First-principles data

Within PBEsol, NaCl-type ErP (remark: without LO-TO splitting) is found to have a highest Γ-point phonon frequency of 242 1/cm.